Simulation summary

We ran GW (G0W0@PBE) on ZnSiN2 [P3m1] (+3% biaxial strain in the (11-20) plane) and found that its calculated smallest valence-to-conduction band gap at the same k-point is 1.299 eV.